SCAN predicts that ordered LiTa₀.₅Nb₀.₅O₃ (space group C2) (remark: doubtful) has a hole effective mass (harmonic mean over directions) of 1.458 m₀. PBEsol+U predicts that Co1 Li2 Mn3 O8 (space group R3m) (+1% biaxial strain in the (0001) plane) has a largest single-site spin moment (m_max) of 3.064 Bohr magnetons. PET-MAD-S 1.6 (machine-learned potential) gives Ag1 Au1 Pt2 (space group P2/m) a lowest q = 0 optical phonon frequency ν_opt (minus sign if imaginary) of 63.53 cm^-1. DFT (r2SCAN) predicts that Hf2 Nb1 O6 (space group P-3m1) (-3% biaxial strain in the (0001) plane) has a mean density of states in a window of roughly ±0.2 eV centred on EF of 0.527 states/eV per atom and an average in-plane normal stress (+ tensile, − compressive) of -10.50 GPa.